Calculated properties

cubic Mg₂SiO₄ (Fd3̄m) | mTASK | electron effective mass: 0.41 electron masses
In3AlGa3P2As5 (Cm) | r²SCAN+D3(BJ)-ATM | electron effective mass: 0.07 electron masses
Sn2SeSO10 (C2) | r2SCAN | electron effective mass: 0.51 electron masses
trigonal Ca₂BaBr₆ (P3̄1m) | r2SCAN (remark: doubtful) | electron effective mass: 0.36 electron masses
SrY2O4 (Fd-3m) | LDA (VWN) | electron effective mass: 0.43 electron masses
MgHgZnCdS4 (Cm) | MS-B86bl | electron effective mass: 0.16 electron masses
TiGeTe6 (C2/m), sheet, 1 layer | HSE06+D3(BJ) | electron effective mass: 0.13 electron masses
orthorhombic ordered Hg₀.₂Zn₀.₈S₀.₂Te₀.₈ (Imm2) | r²SCAN+D3(BJ) | electron effective mass: 0.10 electron masses
rhombohedral InBiF₆ (R3̄) | LDA | electron effective mass: 0.62 electron masses
orthorhombic Sr₃PSb (Pmmn) | PBEsol | electron effective mass: 0.43 electron masses
orthorhombic CaCs₂ClI₃ (Immm) | r2SCAN | electron effective mass: 0.58 electron masses
tetragonal ordered Mg₀.₅Cd₀.₂₅Zn₀.₂₅Se (I4̄2m) | PBEsol | electron effective mass: 0.13 electron masses
orthorhombic SnPb₄S₃Se₂ (Imm2) | EV93 (remark: doubtful) | electron effective mass: 0.18 electron masses
CdZn3Se2Te2 (Cm) | PBEsol | electron effective mass: 0.08 electron masses
AgZnPS4 (I-4) | PBEsol (remark: doubtful) | electron effective mass: 0.36 electron masses
monoclinic ordered Bi₂Mo₀.₅W₀.₅O₆ (Cm) | SG4 (remark: doubtful) | electron effective mass: 4.58 electron masses
triclinic GaAlInAs₂Sb (P1) | r2SCAN | electron effective mass: 0.06 electron masses
Sc2VAsO8 (I-4m2) | revTPSS | electron effective mass: 1.89 electron masses
trigonal CaSr₂O₃ (P3̄m1) | r²SCAN+D4 | electron effective mass: 0.53 electron masses
YSc2N3 (P4/nmm) | r2SCAN (remark: doubtful) | electron effective mass: 0.24 electron masses
rhombohedral CuInLaTlCl₆ (R3) | WC | electron effective mass: 0.77 electron masses
monoclinic In₂Sc₃Y₃N₈ (P2/m) | PBEsol | electron effective mass: 0.27 electron masses
monoclinic ordered Hg₀.₅Zn₀.₅S₀.₇₅Se₀.₂₅ (Cm) | TM | electron effective mass: 0.08 electron masses
tetragonal ZrGeO₄ (I4₁/amd) | PBEsol | electron effective mass: 0.57 electron masses
tetragonal Bi₂Sr₅O₂ (P4/mmm) | PBEsol | electron effective mass: 0.16 electron masses
rhombohedral YNaSSe (R3m) | r²SCAN+D3(BJ)-ATM | electron effective mass: 0.53 electron masses
monoclinic ordered ZrSnS₃.₅Se₀.₅ (Pm), 2D sheet, 2 layers thick | r²SCAN+rVV10 | electron effective mass: 0.38 electron masses
Ba4GeBr4 (C2/m) | rev-vdW-DF2 | electron effective mass: 0.54 electron masses
triclinic HgAg₂GeTeS₃ (P1) | LDA | electron effective mass: 0.08 electron masses
trigonal Li₆NCl₃ (P3̄m1) | LDA (remark: doubtful) | electron effective mass: 0.46 electron masses
InAl4PAs4 (Cm) | r2SCAN (remark: doubtful) | electron effective mass: 0.34 electron masses
SrCa8Bi6 (R-3) | HSE06 | electron effective mass: 0.11 electron masses